Simulation summary

| Formula | System | Method | Length of the new Ta-O bond in the product [Å] |
|---|---|---|---|
| hydroxylated α-cristobalite SiO2(101) with 4.9 single silanols per nm² | reaction O-SiMe3* + Ta(NMe2)5 → O-Ta(NMe2)4* + SiMe3(NMe2) (inhibitor's displacement; following O-H* + SiMe3(NMe2) → O-SiMe3* + HNMe2; the grafted Si is bonded to one O of the surface), surface supercell of 1.63 nm² | r2SCAN+rVV10 | 2.02 |